Computed values

crystal & symmetry & system & theory & remark & result \\
\hline
CsCl-type LiAu & - & - & SCAN & doubtful: it includes the strain energy of another functional's geometry & total energy with respect to the P2/m structure -55.80 meV per atom \\
Nb$_{2}$S$_{5}$ & Pbam & - & r2SCAN & - & formation energy -0.81 eV atom⁻¹ \\
CsYAg8 & C2/m & - & PBE & - & mean first-shell distance at the Ag site 2.916 angstrom \\
ordered W$_{0.375}$Mo$_{0.625}$N & P3m1 & +1% biaxial strain in the (0001) plane & optB88-vdW & doubtful: the average over energy may be far from the value at the Fermi level itself, and can even change the other way & density of states within about 0.4 eV of the Fermi energy 0.392 states/eV per atom \\
ZrCl$_{4}$ & P2/c & +2.25% shear strain between [010] and [001] & PBE+D3(BJ) & - & average nearest-neighbour interatomic distance 2.395 angstrom; minimum first-shell coordination distance d$_{min}$ of Zr 2.325 angstrom; maximum distance from Zr to its first-shell neighbors 2.686 angstrom \\
GaS & - & nanosheet & HSE06 & - & theoretical bandgap energy 3.30 eV \\
La$_{3}$Sn$_{7}$ & Cmmm & - & PBE+D3(BJ) & - & density of states within about 0.2 eV of the Fermi energy 0.524 states/eV per atom \\
TaMoIrCo$_{5}$ & Amm2 & +3% biaxial strain in the (001) plane, other dimensions held & SevenNet-0 (machine-learned potential) & - & E(ε) − E(0) 31.39 meV per atom; average in-plane stress (tensile positive) 12.34 GPa \\
Bi$_{3}$As$_{5}$ & R3m & at 2 GPa & PBEsol & - & theoretical bandgap energy 0.00 eV \\
YTaO4 & I-4m2 & on the lattice of ScTaO4 & WC & doubtful & average electron effective mass 0.44 mₑ \\
ReVS4 & P-3m1, no. 164 & - & PBE+D3(BJ) & - & ρ 6.164 g/cm3; average nearest-neighbour interatomic distance 2.362 angstrom; unit-cell edge length a 3.135 angstrom; unit-cell edge length c 23.13 angstrom; Re-site bond length averaged over the 6 nearest neighbours 2.395 angstrom \\
Y$_{4}$As$_{2}$Te$_{3}$ & P$\bar{6}$m2 & - & MACE-MPA-0+D3(BJ) (machine-learned potential) & - & atomic volume 30.1 Å3/atom \\
Na$_{2}$PtO$_{6}$ & R$\bar{3}$ & at 1.5 GPa & PET-OMat-S+D3(BJ) (machine-learned potential) & - & atomic volume 11.2 Å3/atom \\
ordered InP$_{0.6}$Sb$_{0.4}$ & I$\bar{4}$m2 & - & PBEsol & - & atomic volume 28.8 Å3/atom \\
Ga4TeSe3 & P3m1 & -1.5% uniaxial strain along [1-100] & PBE+D3(BJ) & - & harmonic mean of the directional hole effective masses 0.207 mₑ; E(ε) − E(0) 1.536 meV per atom; longitudinal stress in uniaxial tension (+) or compression (−) -1.199 GPa \\
ordered In$_{0.5}$Al$_{0.5}$Sb & P$\bar{4}$m2 & -0.75% biaxial strain in the (001) plane & PET-MAD-S 1.6 (machine-learned potential) & - & atomic volume 31.9 Å3/atom \\